DFT results

When LiTi₂N₃ (P3̄m1) is calculated with r2SCAN+D4, the net spin moment is 0.00 μ_B/atom.